Calculated properties

Task: estimate the r2SCAN result for Mo1 Ta8 (I4/mmm, no. 139).
Answer: shear modulus μ 71 GPa and Young modulus 191 GPa

Q: What does r2SCAN+rVV10 give for As3 Ni2 Ti4 (Amm2, no. 38)?
A: The shear modulus μ is 85 GPa and the Young modulus is 219 GPa.

Q: What does r2SCAN+U give for copper(II) orthophosphate (Cu3(PO4)2) (P-1, no. 2)?
A: The shear modulus μ is 52 GPa and the Young modulus is 131 GPa.

Task: estimate the r2SCAN result for Mg1 O32 Si16 (P2/m, no. 10).
Answer: shear modulus μ 21 GPa and Young modulus 47 GPa

Q: What does r2SCAN give for Al3 Mn1 Ta2 (P63/mmc, no. 194)?
A: The shear modulus μ is 119 GPa and the Young modulus is 287 GPa.

Q: What does r2SCAN give for Zr3In (Pm-3m)?
A: The shear modulus μ is 55 GPa and the Young modulus is 140 GPa.

Q: What does r2SCAN give for RaZr2O5 (C2/m)?
A: The shear modulus μ is 56 GPa and the Young modulus is 147 GPa.

Task: estimate the r2SCAN+U result for Ag1 Cr2 O8 Y1 (I-4, no. 82).
Answer: shear modulus μ 40 GPa and Young modulus 107 GPa

Task: estimate the r2SCAN result for O2 Pb1 Sr1 (C2/c, no. 15).
Answer: shear modulus μ 33 GPa and Young modulus 84 GPa

Task: estimate the r2SCAN result for Al3AsSe3 (Cm).
Answer: shear modulus μ 28 GPa and Young modulus 69 GPa

Q: What does r2SCAN+rVV10 give for S1 Sb1 Te1 (C2/m, no. 12)?
A: The shear modulus μ is 12 GPa and the Young modulus is 32 GPa.

Q: What does r2SCAN+U give for Ba1 Cu1 O4 (P-1, no. 2)?
A: The shear modulus μ is 17 GPa and the Young modulus is 46 GPa.

Task: estimate the r2SCAN result for TiSn2O6 (P-421m).
Answer: shear modulus μ 103 GPa and Young modulus 266 GPa

Q: What does r2SCAN+rVV10 give for Be1 Cd3 S4 (Pmn21, no. 31)?
A: The shear modulus μ is 23 GPa and the Young modulus is 63 GPa.

Q: What does r2SCAN give for La1 N3 V1 (P21/c, no. 14)?
A: The shear modulus μ is 45 GPa and the Young modulus is 116 GPa.

Task: estimate the r2SCAN result for Fe4GaAl3 (P4/mmm).
Answer: shear modulus μ 83 GPa and Young modulus 208 GPa

Q: What does r2SCAN+rVV10 give for Ba1 Bi2 Cd1 (I4/mmm, no. 139)?
A: The shear modulus μ is 24 GPa and the Young modulus is 58 GPa.

Task: estimate the r2SCAN+U result for Cr1 Li3 O8 V4 (C2/m, no. 12).
Answer: shear modulus μ 96 GPa and Young modulus 236 GPa

Q: What does r2SCAN+rVV10 give for NaSn3Se4 (I4/mmm)?
A: The shear modulus μ is 25 GPa and the Young modulus is 65 GPa.

Q: What does r2SCAN give for Al1 C2 Sn1 Zr4 (P-6m2, no. 187)?
A: The shear modulus μ is 95 GPa and the Young modulus is 231 GPa.

Q: What does r2SCAN give for Heusler Ni2TaAl?
A: The shear modulus μ is 67 GPa and the Young modulus is 181 GPa.

Q: What does r2SCAN give for Ag1 La1 Tl2 (I4/mmm, no. 139)?
A: The shear modulus μ is 24 GPa and the Young modulus is 62 GPa.

Task: estimate the r2SCAN result for Sb1 Sc6 Se4 (Cmcm, no. 63).
Answer: shear modulus μ 37 GPa and Young modulus 96 GPa

Q: What does r2SCAN+rVV10 give for ordered Hg0.75Zn0.25S (I-42m, no. 121)?
A: The shear modulus μ is 17 GPa and the Young modulus is 47 GPa.